Simulation summary

Formula; Space group; Functional; Result
3R-tantalum(IV) sulfide; -; r²SCAN+rVV10; "Ta 5d PDOS per atom integrated over occupied states 3.8; S 3p PDOS per atom integrated over occupied states 4.4; sulfur 3p band centre (filled states only, valence band top at zero) -3.21 eV"
Ag2SrGeSeS3; P1, no. 1; r2SCAN meta-GGA; "hole mass along an axis tilted 20° from [101] 0.33 m_0; hole mass along an axis tilted 22° from [011] 0.38 m_0; hole mass along an axis tilted 6° from [110] 0.87 m_0"
Al6RhSi2; P-62m, no. 189; r2SCAN meta-GGA; "nearest-neighbour Al–Si distance 2.51 Å; nearest-neighbour Rh–Al distance 2.52 Å"
Fe2Zr2GeSiC; Cm, no. 8; r2SCAN meta-GGA; mean atomic volume 14.3 Å³ per atom